{"formula": "Al₃TaZr₄ (210) surface", "sg": "I4/mcm", "xc": "DFT-PBEsol", "surface formation energy [J/m²]": 1.99}
{"formula": "GaCuMn (101̄2) surface", "sg": "P6₃/mmc", "xc": "DFT (r2SCAN)", "vacuum work function [eV]": 4.43}
{"formula": "Sr₈Sb₅I", "sg": "I4̄", "case": "neutral Sr vacancy defect, μ_Sr at the Sr-rich limit", "xc": "r2SCAN+rVV10", "E_f [eV]": 3.42}
{"formula": "Tm5URu6", "sg": "Immm", "xc": "DFT (r2SCAN)", "average volume per atom [Å^3/atom]": 18.5}